Computed values

compound	space group	functional	remark	result
tetragonal Cu2GaAlS4	I-4	DFT (r2SCAN)	-	electron density of states mass 0.23 m_e; effective density of conduction states at 300 K 2.8e+18 per cm³; distance to the next conduction band 0.57 eV; hole mass 1.2 m_e; hole density of states mass 1.2 m_e; effective density of valence states at 300 K 3.4e+19 per cm³
monoclinic Sr2AmSbO6	P21/c	DFT (r2SCAN)	-	other spins edge below the valence band top 2.58 eV; other spins edge above the conduction band bottom 1.40 eV
tetragonal CaPd8Pt4	I4/mmm	DFT (r2SCAN)	-	interband ε2 (0.5 eV) 135; interband ε2 (0.75 eV) 80; interband ε2 (1 eV) 54; interband ε2 (1.25 eV) 36; interband ε2 (1.5 eV) 27; interband ε2 (2 eV) 18
scheelite-type sodium bismuth double tungstate	I-4	DFT (r2SCAN)	-	volume 13.2 Å³/atom
triclinic C6H6FeN3O2S	P-1	hybrid DFT (HSE06)	-	computed band gap 2.36 eV
hexagonal CeRu3B2	P6/mmm	DFT (r2SCAN)	-	reflectance (450 nm) 49 %; reflectance (550 nm) 57 %; reflectance (633 nm) 54 %; reflectance (650 nm) 54 %
tetragonal Hf2ZrTaN	P4/mmm	DFT (r2SCAN)	-	states at the Fermi level per eV per atom of its element (Hf 5d) 0.41; states at the Fermi level per eV per atom of its element (Zr 4d) 0.43; states at the Fermi level per eV per atom of its element (Ta 5d) 0.86; states at the Fermi level per eV per atom of its element (N 2p) 0.027
orthorhombic In2SnBi	Pmmn	r2SCAN+rVV10	-	elastic constant (C44) 23.7 GPa; elastic constant (C55) 16.9 GPa; elastic constant (C66) 18.3 GPa
Ta8W2Ru	C2/m	DFT (r2SCAN)	-	computed band gap 0.00 eV
trigonal Cs2Zr(PO4)2	P-3m1	DFT (r2SCAN)	-	energy above hull 0.0 meV/atom; cohesive energy 5.63 eV/atom; density 3.73 g/cm³
strontium dicarbide-II	-	DFT (r2SCAN)	-	distance to the next valence band 0.00 eV
orthorhombic HoNiSn	Pnma	DFT (r2SCAN)	-	mean interband ε2 from 800 to 2500 nm 20
NbVO4	I41md	r2SCAN+U shifted to the HSE06 gap	-	refractive index at 589 nm (across c) 2.63; refractive index at 589 nm (along c) 2.56
rhombohedral KSmTe2	R-3m	r2SCAN+rVV10	-	hole mass (in the ab plane) 0.38 m_e; hole mass (along c) 2.1 m_e
tetragonal SrAg5F8	I-4m2	DFT (r2SCAN)	-	gap slope with pressure -4.0 meV/GPa; computed gap slope with log volume 0.27 eV; computed least direct gap slope with log volume 0.16 eV; log moment slope with log volume -0.01; hydrostatic bulk modulus 68.0 GPa
trigonal CsGaSbH	P3m1	r2SCAN+rVV10	-	distance to the next valence band 0.00 eV
monoclinic RbPu(CO3)2	C2/c	r2SCAN+U	-	largest spin moment within a sphere 4.48 μB
tetragonal SrCa2AsN	P4/mmm	DFT (r2SCAN)	-	electron density of states mass 0.35 m_e; effective density of conduction states at 300 K 5.2e+18 per cm³; distance to the next conduction band 0.18 eV; hole mass 0.33 m_e; hole density of states mass 0.36 m_e; effective density of valence states at 300 K 5.5e+18 per cm³
monoclinic Y6Cu2S	P21/c	DFT (r2SCAN)	-	magnetisation 0.070 T; spin polarisation at Fermi level 0.0 %
orthorhombic CaYNiS3	Cmcm	DFT (r2SCAN)	-	field gradient Vzz (Ni) -9.07 ×10²¹ V/m²; field gradient's asymmetry (Ni) 0.49; quadrupole coupling size (Ni) 35.5 MHz; highest NQR line (Ni) 18.5 MHz
tetragonal ZrTiAu2Ge4	P4mm	DFT (r2SCAN)	-	electrons per atom (filled shells, Ge 4s) 1.5; band centre from the Fermi level (filled shells, Ge 4s) -8.56 eV; electrons per atom (filled shells, Ge 4p) 2.8; band centre from the Fermi level (filled shells, Ge 4p) -3.43 eV
Ba2Ca3Pt2	C2/m	DFT (r2SCAN)	metallic, and in good metals electrons carry most of the heat	bulk over shear modulus 1.82; longitudinal sound speed 2.54 km/s; transverse sound speed 1.43 km/s; mean sound speed 1.59 km/s; Debye temperature 146 K; minimum lattice thermal conductivity 0.29 W/(m K)
orthorhombic ordered MgTe0.75S0.25	Pmm2	r2SCAN+rVV10	-	mean Bader basin volume (Mg) 7.3 Å³; mean Bader basin volume (Te) 56.7 Å³; mean Bader basin volume (S) 42.9 Å³
rhombohedral ZrS2Br12	R-3m	r2SCAN+rVV10	-	electron mass (in the ab plane) 0.31 m_e; electron mass (along c) 1.1 m_e